First-principles data

monoclinic ZnMg2O3 (space group Cc), +2.4% biaxial strain in the (001) plane, other dimensions held
functional: GGA-PBEsol
energy relative to the unstrained cell: 12.29 meV/atom
mean in-plane stress, positive in tension: 6.594 GPa

trigonal PtRbO6I (space group P312), +0.8% biaxial strain in the (11-20) plane
functional: GGA-PBEsol
energy relative to the unstrained cell: 0.599 meV/atom
mean in-plane stress, positive in tension: 0.721 GPa

chalcopyrite zinc silicon phosphide, -3% uniaxial strain along [110]
functional: AM05
energy relative to the unstrained cell: 7.993 meV/atom
uniaxial stress, positive in tension: -4.522 GPa

hexagonal SrHOI (space group P6_3mc), -1% biaxial strain in the (0001) plane
functional: r2SCAN meta-GGA
energy relative to the unstrained cell: 1.162 meV/atom
mean in-plane stress, positive in tension: -0.829 GPa

monoclinic Ba6S5Te (space group C2/m), +4.5% shear strain between [001] and [010]
functional: PET-MAD-S 1.6 (machine-learned potential)
energy relative to the unstrained cell: 5.202 meV/atom
shear stress: 1.084 GPa

hexagonal zinc telluride (space group P6_422), +1.5% uniaxial strain along [0001]
functional: r2SCAN meta-GGA
energy relative to the unstrained cell: 1.330 meV/atom
uniaxial stress, positive in tension: 1.110 GPa

GeZr2S3Se3 (space group P3m1), +1.5% biaxial strain in the (10-10) plane
functional: vdW-DF2
energy relative to the unstrained cell: 1.915 meV/atom
mean in-plane stress, positive in tension: 0.821 GPa

orthorhombic Zr3SiSe (space group Cmcm), +2.4% biaxial strain in the (001) plane, other dimensions held
functional: MACE-MPA-0 (machine-learned potential)
energy relative to the unstrained cell: 15.01 meV/atom
mean in-plane stress, positive in tension: 4.415 GPa